First-principles data

At the HSEsol level, a sheet of CuC4N2H4Cl2 shows an ionisation energy of 6.72 eV. According to r²SCAN+D3(BJ), the (100) surface of Cs4O4Rh (I4/m) (4.3 Å thick film) (remark: not the ground state) has an ionisation energy of 1.97 eV. According to HSE06, the (010) surface of CuInSTe (Cc) (4.1 Å thick film) has an ionisation energy of 5.65 eV. According to r2SCAN, a sheet of cadmium chloride has an ionisation energy of 8.38 eV.